crystal & symmetry & functional & DOS at the Fermi level [per eV per atom] \\
\hline
ordered Sc$_3$GeSe$_{1.5}$S$_{0.5}$ & C2/m, monoclinic & DFT-r2SCAN & 0.32 \\